r²SCAN gives a Ga atom (bonded to 5 O; 3.81 Å from the defect) at an O vacancy (charge 0; the missing O was bonded to 3 Ga; nearest metals Ga at 1.4 Å, Ga at 1.9 Å, Ga at 2.3 Å, In at 3.4 Å and Ga at 3.7 Å) in amorphous In-Ga oxide (In:Ga = 1:1) (remark: such values missed their lab check; a learned potential made the glass) a NQCC C_Q for Ga-71 of 9.1 MHz and an electric-field-gradient (EFG) asymmetry η of 0.43.
PBE0-D3(BJ)//ωB97X-D3(BJ) predicts that the dipolar dissociation (DD) channel e + ScCl2(NiPr2) → Cl⁻ + [ScCl(NiPr2)]⁺ + e (gas phase, rearranged cation) (remark: not checked against measurements) has a reaction threshold energy from thermochemistry at 0 K of 7.37 eV.
DD-PBE0 on HSE06 geometries gives the Mg_Si–Ga_Si pair in 4H-silicon carbide (4H polytype, charge 0, spin 3/2, on the hexagonal site of Si and the quasi-cubic site of Si, about Cs symmetry, nucleus: Si with 4 C at 1.86 to 1.88 Å, 3.89 Å from the atom with the most spin, mean of 2 alike) a ∫(ρ↑ − ρ↓) dV over the atom's Voronoi cell of 0.008 electrons.
RPBE on r²SCAN geometries predicts that substitutional Te solute on the Ru site at a coherent (10-11) twin boundary in ruthenium (P63/mmc) (remark: not checked against measurements) has a segregation energy at the smaller site in the fault plane (negative = bound) of -0.445 eV.